DFT results

Q: What does PET-MAD-S 1.6 (machine-learned potential) give for MgSiN₂ (Cm)?
A: The ΔHf is -1.25 eV/atom.

Q: What does PBEsol give for GdTmIn (P63/mmc)?
A: The DOS within ~0.4 eV of EF is 3.344 states/eV per atom, the spin polarization ratio near the Fermi energy is -81.07 % and the max. atomic spin moment ms is 6.944 Bohr magnetons.